Calculations on an O vacancy holding one H (charge 0; as H on metal; the missing O was bonded to 2 Ga and 1 Zn; nearest metals Zn at 1.7 Å, Ga at 1.8 Å, Ga at 2.2 Å, Zn at 3.8 Å and Zn at 3.8 Å) in amorphous Ga-Zn oxide (Ga:Zn = 2:1) with r2SCAN (remark: not checked against measurements; a learned potential made the glass; the structure isn't a minimum in HSE06; it may ionize in a larger cell; this form is never the stable one in HSE06) yield a standard deviation of the whole ESR pattern from In, Ga and H hyperfine splittings of 127.0 mT, a standard deviation of the whole ESR pattern from In, Ga and H hyperfine splittings (without the nucleus that adds most) of 9.5 mT and a participation ratio of the spin (as a share of a cell of about 170 atoms) of 0.030. Calculations on an O vacancy holding one H (charge 0; with one electron trapped on metals) in amorphous oxide of In and Zn in the atomic ratio 2:1 with HSE06 on r2SCAN geometries (remark: not checked against measurements; a learned potential made the glass; such forms are almost never the stable ones; most sites may ionize in a larger cell; some sites aren't minima in HSE06; some sites ionize in HSE06; some sites have a separate and much higher structure than the next lower charge's) yield a standard deviation of the whole ESR pattern from In, Ga and H hyperfine splittings (mean over 11 sites) of 319.9 mT, a standard deviation of the whole ESR pattern from In, Ga and H hyperfine splittings (lowest of 11 sites) of 175.7 mT, a standard deviation of the whole ESR pattern from In, Ga and H hyperfine splittings (highest of 11 sites) of 531.7 mT and a scatter (1σ) of the standard deviation of the whole ESR pattern from In, Ga and H hyperfine splittings (over 11 sites) of 117.1 mT. Calculations on an O vacancy with two H 3.8 and 4.0 Å away (charge +1; as unbonded H and H on metal; the missing O was bonded to 3 Ga; the metals nearest to the vacant site are Ga at 1.7 Å, Ga at 2.1 Å, Ga at 2.5 Å, Ga at 3.0 Å and Ga at 3.4 Å) in amorphous Ga-Zn oxide (Ga:Zn = 5:1) with r2SCAN (remark: not checked against measurements; a learned potential made the glass; this form is never the stable one in HSE06) yield a standard deviation of the whole ESR pattern from In, Ga and H hyperfine splittings of 23.2 mT, a standard deviation of the whole ESR pattern from In, Ga and H hyperfine splittings (without the nucleus that adds most) of 4.7 mT and a participation ratio of the spin (as a share of a cell of about 170 atoms) of 0.018. With LAK on r2SCAN geometries, we obtain for an O vacancy with one H 4.7 Å away (charge 0; as H on metal; the missing O was bonded to 1 In and 2 Zn; the metals nearest to the vacant site are In at 1.6 Å, Zn at 2.2 Å, Zn at 2.4 Å, Zn at 3.1 Å and Ga at 3.4 Å) in amorphous In-Ga-Zn-O (In:Ga:Zn = 1:1:2) (remark: not checked against measurements; a learned potential made the glass; it may ionize in a larger cell; this form is never the stable one in HSE06) a standard deviation of the whole ESR pattern from In, Ga and H hyperfine splittings of 347.9 mT, a standard deviation of the whole ESR pattern from In, Ga and H hyperfine splittings (without the nucleus that adds most) of 27.3 mT and a participation ratio of the spin (as a share of a cell of about 160 atoms) of 0.046. Calculations on an O vacancy holding one H (charge 0; with one electron trapped on metals) in InGaZnO₄ (amorphous, low density, 5.24 g/cm³) with LAK on r2SCAN geometries (remark: not checked against measurements; a learned potential made the glass; such forms are almost never the stable ones; some sites may ionize in a larger cell; some sites aren't minima in HSE06; some sites have a separate and much higher structure than the next lower charge's) yield a standard deviation of the whole ESR pattern from In, Ga and H hyperfine splittings (mean over 29 sites) of 344.6 mT, a standard deviation of the whole ESR pattern from In, Ga and H hyperfine splittings (lowest of 29 sites) of 41.3 mT, a standard deviation of the whole ESR pattern from In, Ga and H hyperfine splittings (highest of 29 sites) of 759.1 mT and a scatter (1σ) of the standard deviation of the whole ESR pattern from In, Ga and H hyperfine splittings (over 29 sites) of 257.7 mT.